DFT results

Calculations on U2Co2Sn (space group P4/mbm) with r2SCAN yield an unscreened Drude ħω_p of 2.89 eV, a lowest bare plasma energy over all polarisations of 2.75 eV, a lowest plasmon frequency of 15.43 eV, a total solar absorptance of an opaque surface of 41 %, a visible light transmission (VLT) through a 10 nm film of 17 % and a width of the hyperbolic region of 0.00 eV.